First-principles data

Formula	Space group	System	Functional	Remark	Result
cubic tungsten	Im-3m, no. 229	(112) CTB, biaxially compressed by 2% in the plane	r2SCAN	rough	expansion normal to the fault 0.10 Å
ZnTe	F-43m	intrinsic stacking fault on (111), with 2×10²⁰ free holes per cm³	r2SCAN	-	expansion normal to the fault 0.042 Å
the intrinsic stacking fault on (111) in a random zinc-blende In0.25Al0.75P alloy	-	without segregation	r2SCAN	-	expansion normal to the fault 0.022 Å
SiC	P63mc	double Shockley stacking fault (6,2) on (0001), 4H polytype, Zhdanov numbers counted towards the Si face	r2SCAN	-	expansion normal to the fault -0.015 Å; step in an electron's potential energy across the fault (going towards the cation face) -0.258 eV
cubic aluminum arsenide	F-43m, no. 216	(111) CTB, rotational twin, p-type, carrier concentration 10×10^20 cm^-3	r2SCAN	-	expansion normal to the fault 0.016 Å
hexagonal zinc oxide	P6_3mc, no. 186	(11-20) inversion domain boundary with the IDB* structure	r2SCAN	-	expansion normal to the fault 0.075 Å
cubic indium phosphide	F-43m, no. 216	(111) ISF, εxx = εyy = +2%, with x and y in the plane	r2SCAN	-	expansion normal to the fault 0.026 Å; step in an electron's potential energy across the fault (going towards the cation face) 0.049 eV
ZnS	F-43m	intrinsic stacking fault on (111), under 2% tensile biaxial strain in the plane	r2SCAN	-	expansion normal to the fault 0.022 Å; step in an electron's potential energy across the fault (going towards the cation face) 0.048 eV
cubic aluminum	Fm-3m, no. 225	(111) CTB, εxx = εyy = +2%, with x and y in the plane	r2SCAN	rough	expansion normal to the fault 0.03 Å